First-principles data

| Crystal | Space group | Case | Functional | Remark | Result |
|---|---|---|---|---|---|
| silicon | #2 | neutral vacancy (site 1 of 4), vs. pure elements, 32 atoms/cell | RPBE | doubtful: it includes the strain energy of another functional's geometry | E_f 2.54 eV |
| Hf1 Sb2 Sr1 | #166 | - | r²SCAN+rVV10 | - | density of electronic states g(E) within roughly 0.4 eV on either side of the Fermi level 0.203 states/eV per atom |
| Heusler LuAu2In | - | substitutional aluminum on the indium site, site fraction 1/8 | PBEsol | - | density of electronic states g(E) within roughly 0.4 eV on either side of the Fermi level 0.362 states/eV per atom |
| In1 N3 Sc1 Y1 (010) | #44 | 4.7 Å thick layer | HSE06 | - | calculated band gap Eg 2.32 eV |